Calculated properties

Within DFT-PBE, the Co-Pd compound Co₆Pd (C2/m) (-3% biaxial strain parallel to (100), zero out-of-plane strain) is found to have a N(E) within ~0.2 eV of EF of 0.999 states/eV per atom, a spin polarization near EF of -68.25 % and a max. atomic spin moment ms of 1.701 Bohr magnetons.
Within PET-MAD-S 1.6 (machine-learned potential), anatase hafnium dioxide is found to have a bulk modulus B of 183 GPa. As measured, HfO2 (PbCl2 type, Pnma) has a bulk modulus of 340 GPa.